Calculated properties

[r2SCAN] BCuSc in Cmcm, #63: ΔEf = -0.51 eV atom⁻¹
[r2SCAN+rVV10] CdISb in P2_1/m, #11: first-neighbor distance r(Cd–Sb) = 2.77 angstrom, first-neighbor distance r(Cd–I) = 2.83 angstrom
[r2SCAN] B4RhTm in Pbam, #55: unscreened plasma frequency = 2.87 eV, vF,rms = 3.86 ×10⁵ m/s, resistivity–mean free path product (ρλ) = 24.7 ×10⁻¹⁶ Ω m², ωp,min = 2.39 eV, maximum Drude plasma frequency = 3.10 eV, product of bulk resistivity and mean free path (ρ0λ) along the optimal axis = 20.8 ×10⁻¹⁶ Ω m²
[r2SCAN+rVV10] C11H16ClNO3 in P-1, #2: average volume per atom = 8.9 Å³/atom
[r2SCAN+rVV10 shifted to the HSE06 gap] PdC10N2H8Cl4 in P-1, #2: threshold energy for direct absorption of 1 per micrometer = 4.09 eV, theoretical optical absorption onset relative to Eg = 0.50 eV, threshold energy for direct absorption of 10 per micrometer = 4.77 eV, α at 589 nm (direct transitions only) = 0.00 per μm, maximum theoretical PV efficiency for a 0.5-micrometer-thick absorber (direct absorption only) = 0.2 %
[r2SCAN] AlSiW in I4mm, #107: interband imaginary permittivity ε″ at 3 eV = 11, interband imaginary permittivity ε″ at 5 eV = 20
[r2SCAN] Cu7GaSi2 in I4/mmm: real part of the relative permittivity at 633 nm = -17, ε2 at 633 nm = 4.8
[r2SCAN] InNb3Ti in C2/m, #12: average net Bader charge per Ti atom = 0.91 e, average net Bader charge per Nb atom = -0.10 e, average net Bader charge per In atom = -0.61 e
[r2SCAN+rVV10] RbFeS2 in C2/c: valence-band separation Ev1 − Ev2 within the VBM spin channel = 0.20 eV
[r2SCAN] B10CoTh2 in Pbam, #55: modulus of rigidity (G) = 174 GPa, Young modulus = 413 GPa, Poisson's ratio ν = 0.18, density ρ = 7.98 g/cc, inverse volume compressibility = 218 GPa, elastic anisotropy (universal index) = 0.23
[r2SCAN+rVV10] AuBiCl6Tl2 in P1, #1: average volume per atom = 29.0 Å³/atom
[r2SCAN+rVV10] AgGe2Te3 in Immm, #71: single-crystal elastic constant C11 = 95.5 GPa, single-crystal elastic constant C12 = 27.0 GPa, single-crystal elastic constant C13 = 56.4 GPa, single-crystal elastic constant C22 = 137 GPa, single-crystal elastic constant C23 = 28.4 GPa, single-crystal elastic constant C33 = 90.7 GPa